formula, system, method, remark, result
bare (110) face of tungsten, "reaction C2F3O* → CF3* + CO* at a full inhibitor layer of CF3COOH (bound by CF3COOH → C2OF3* + O* + ½ H2; 3.4 per nm²), surface cell area 1.48 nm²", transition-state theory on r²SCAN+rVV10, "this method missed its lab check on layers' densities and losses; faster ways of decomposing weren't searched; the product can fall back, so it assumes a further step that takes 1 s; the products may lie far above their lowest places; with estimated vibrations", "log10 of the net rate per site in s⁻¹ at 150 °C, ignoring competing reactions -12.6; log10 of the net rate per site in s⁻¹ at 250 °C, ignoring competing reactions -10.2; log10 of the net rate per site in s⁻¹ at 350 °C, ignoring competing reactions -8.6"
bare (0001) face of ruthenium, "reaction HfCp2Me2 → Hf(C5H5)Me2* + C5H5* (HfCp2Me2 = bis(cyclopentadienyl)dimethylhafnium) at a full inhibitor layer of acetic acid (bound by AcOH → C2H3O2* + ½ H2; 7.6 per nm²), less one molecule per cell,, in-plane cell area 1.57 nm², pressure of the gas 10 Pa", transition-state theory on r²SCAN+rVV10, "not checked against measurements; a surface atom is drawn up, over an unknown barrier; from a constrained structure, not a true saddle; the final products' energy is unknown; with estimated vibrations", "log10 of the net rate per site in s⁻¹ at 150 °C, ignoring competing reactions -71.1; log10 of the net rate per site in s⁻¹ at 250 °C, ignoring competing reactions -58.2; log10 of the net rate per site in s⁻¹ at 350 °C, ignoring competing reactions -49.4"
bare (110) face of molybdenum, "reaction [C6H5N]H* + AlCl3 → [C6H5N]AlCl2* + HCl at a full inhibitor layer of aniline (bound by aniline → C6H6N* + ½ H2; 2.6 per nm²), in-plane cell area 1.54 nm², pressure of the gas 10 Pa", transition-state theory on rev-vdW-DF2//r²SCAN+rVV10, "not checked against measurements; from a constrained structure, not a true saddle; the products lie above the transition state; with estimated vibrations", "log10 of the net rate per site in s⁻¹ at 150 °C, ignoring competing reactions -11.1; log10 of the net rate per site in s⁻¹ at 250 °C, ignoring competing reactions -6.2; log10 of the net rate per site in s⁻¹ at 350 °C, ignoring competing reactions -3.4"
Ru(0001) surface covered by disordered RuO₂ with 3.8 OH/nm² (Ru native-oxide model), "reaction [C5H7O2]* + Ru(EtCp)2 → EtCp* + [C5H7O2]Ru(EtCp)* (Ru(EtCp)2 = bis(ethylcyclopentadienyl)ruthenium) at a full inhibitor layer of acetylacetone (enol) (bound by Hacac + OH* → C5H7O2* + H2O; 2.5 per nm²), less one molecule per cell,, in-plane cell area 1.57 nm², pressure of the gas 10 Pa", transition-state theory on r²SCAN+rVV10, "not checked against measurements; from a constrained structure, not a true saddle; its electronic state is in doubt; one patch of a glass that a learned potential made; the final products' energy is unknown; with estimated vibrations", "log10 of the net rate per site in s⁻¹ at 150 °C, ignoring competing reactions -33.4; log10 of the net rate per site in s⁻¹ at 250 °C, ignoring competing reactions -26.9; log10 of the net rate per site in s⁻¹ at 350 °C, ignoring competing reactions -22.7"
bare (111) face of copper, "reaction Rh(acac)3 → Rh(acac)2* + acac* (Rh(acac)3 = tris(acetylacetonato)rhodium), in-plane cell area 1.48 nm², pressure of the gas 10 Pa", transition-state theory on rev-vdW-DF2//r²SCAN+rVV10, "this method missed its lab check on sticking probabilities; a lower, reacted state exists; with estimated vibrations", "log10 of the net rate per site in s⁻¹ at 150 °C, ignoring competing reactions -8.4; log10 of the net rate per site in s⁻¹ at 250 °C, ignoring competing reactions -7.4; log10 of the net rate per site in s⁻¹ at 350 °C, ignoring competing reactions -6.7; log10 of the net rate per site in s⁻¹ at 450 °C, ignoring competing reactions -6.2"
a-HfO₂ surface covered with fluorine at 6.7 atoms/nm², "reaction [C2H6N]* + MoCl5 → Cl* + [C2H6N]MoCl4 at a full inhibitor layer of (dimethylamino)trimethylsilane (bound by SiMe3(NMe2) + F* → C2H6N* + SiC3H9F; 2.5 per nm²), in-plane cell area 1.19 nm², pressure of the gas 10 Pa", transition-state theory on HSE06-D3(BJ)//r²SCAN+rVV10, not checked against measurements; an unconfirmed saddle; in the adsorbed product the ligand only bridges to the surface; one patch of a glass that a learned potential made; other bonds change too; the slab has a lower form; with estimated vibrations, "log10 of the net rate per site in s⁻¹ at 250 °C, ignoring competing reactions 4.1; log10 of the net rate per site in s⁻¹ at 400 °C, ignoring competing reactions 3.5; log10 of the net rate per site in s⁻¹ at 550 °C, ignoring competing reactions 2.7"
clean TiN (100) facet, "reaction [C5H7O2]* + Zr(NMe2)4 → NMe2* + [C5H7O2]Zr(NMe2)3* (Zr(NMe2)4 = tetrakis(dimethylamido)zirconium) at a full inhibitor layer of acetylacetone (enol) (bound by Hacac → C5H7O2* + ½ H2; 3.4 per nm²), less one molecule per cell,, in-plane cell area 1.78 nm², pressure of the gas 10 Pa", transition-state theory on optB88-vdW//r²SCAN+rVV10, "not checked against measurements; from a constrained structure, not a true saddle; other bonds change too; the product can fall back, so it assumes a further step that takes 1 s; the top may be a constrained point on the way into the layer; with estimated vibrations", "log10 of the net rate per site in s⁻¹ at 150 °C, ignoring competing reactions -18.1; log10 of the net rate per site in s⁻¹ at 250 °C, ignoring competing reactions -16.6"
amorphous WO₃ with 4.1 × 10¹⁴ OH/cm² (model of W native oxide), "reaction Ru(tmm)(CO)3 → Ru(tmm)(CO)2* + CO (Ru(tmm)(CO)3 = tricarbonyl(trimethylenemethane)ruthenium) at a full inhibitor layer of 3-hexyne (bound by hexyne + H* → C6H11*; 2.7 per nm²), less one molecule per cell,, in-plane cell area 1.46 nm², pressure of the gas 10 Pa", transition-state theory on r²SCAN+rVV10, "not checked against measurements; from a constrained structure, not a true saddle; one patch of a glass that a learned potential made; with estimated vibrations", "log10 of the net rate per site in s⁻¹ at 150 °C, ignoring competing reactions -16.0; log10 of the net rate per site in s⁻¹ at 250 °C, ignoring competing reactions -13.1; log10 of the net rate per site in s⁻¹ at 350 °C, ignoring competing reactions -11.1"
amorphous SiO2 with 4.1 OH per nm², "reaction Ir(MeCp)(chd) → Ir(MeCp)* + chd (Ir(MeCp)(chd) = (1,3-cyclohexadiene)(methylcyclopentadienyl)iridium), 1.45 nm² cell, gas at 10 Pa", transition-state theory on HSE06-D3(BJ)//r²SCAN+rVV10, r2SCAN+rVV10 missed its lab check on sticking probabilities; one patch of a glass that a learned potential made; the adsorbed product is no minimum; the products lie above the transition state; the slab has a lower form; with estimated vibrations, "log10 of the net rate per site in s⁻¹ at 150 °C, ignoring competing reactions -34.3; log10 of the net rate per site in s⁻¹ at 250 °C, ignoring competing reactions -26.9; log10 of the net rate per site in s⁻¹ at 350 °C, ignoring competing reactions -21.9; log10 of the net rate per site in s⁻¹ at 450 °C, ignoring competing reactions -18.3"
"bare WC(0001), ending in W", "reaction C4H12NSi* → CH3* + C3H9NSi* at a full inhibitor layer of (dimethylamino)trimethylsilane (bound by SiMe3(NMe2) → SiC4H12N* + CH3*; 1.1 per nm²), 0.88 nm² cell", transition-state theory on optB88-vdW//r²SCAN+rVV10, "r2SCAN+rVV10 missed its lab check on layers' densities and losses; faster ways of decomposing weren't searched; the product can fall back, so it assumes a further step that takes 1 s; the products may lie far above their lowest places; with estimated vibrations", "log10 of the net rate per site in s⁻¹ at 150 °C, ignoring competing reactions 0.9; log10 of the net rate per site in s⁻¹ at 250 °C, ignoring competing reactions 0.7; log10 of the net rate per site in s⁻¹ at 350 °C, ignoring competing reactions 0.5; log10 of the net rate per site in s⁻¹ at 450 °C, ignoring competing reactions 0.3"
clean C54-TiSi₂(001) surface, "reaction Ru(PhEt)(Et-chd) → C16H21Ru* + H* (by C-H scission, with further changes of bonds; Ru(PhEt)(Et-chd) = (1-ethyl-1,4-cyclohexadiene)(ethylbenzene)ruthenium), in-plane cell area 1.57 nm², pressure of the gas 10 Pa", transition-state theory on rev-vdW-DF2//r²SCAN+rVV10, this method missed its lab check on sticking probabilities; a lower path may exist; assumes that the H is carried off; crowded by its periodic images; other bonds change too; the adsorbed molecule has a nearly broken bond; the slab has a lower form, "log10 of the net rate per site in s⁻¹ at 150 °C, ignoring competing reactions 4.2; log10 of the net rate per site in s⁻¹ at 250 °C, ignoring competing reactions 4.1; log10 of the net rate per site in s⁻¹ at 350 °C, ignoring competing reactions 4.1; log10 of the net rate per site in s⁻¹ at 450 °C, ignoring competing reactions 4.0"
"SiC (4H polytype, (0001) surface, one H bound to each top Si)", "reaction Si-H* + HfCp(NMe2)3 → Si-Hf(C5H5)(NMe2)2* + HNMe2 (HfCp(NMe2)3 = (cyclopentadienyl)tris(dimethylamido)hafnium), in-plane cell area 0.98 nm², pressure of the gas 10 Pa", transition-state theory on rev-vdW-DF2//r²SCAN+rVV10, "this method missed its lab check on sticking probabilities; from a constrained structure, not a true saddle; on the hexagonally stacked one of this polytype's two terraces; with estimated vibrations", "log10 of the net rate per site in s⁻¹ at 150 °C, ignoring competing reactions -19.7; log10 of the net rate per site in s⁻¹ at 250 °C, ignoring competing reactions -16.7; log10 of the net rate per site in s⁻¹ at 350 °C, ignoring competing reactions -14.7; log10 of the net rate per site in s⁻¹ at 450 °C, ignoring competing reactions -13.2"